Simulation summary

With r2SCAN, we obtain for Fr2BaZn3F12 (R-3m) a volume of 16.8 Å³ per atom.

With r2SCAN, we obtain for monoclinic Sr₆InRu₂O₁₂ (C2/m, #12) a volume of 14.3 Å³ per atom.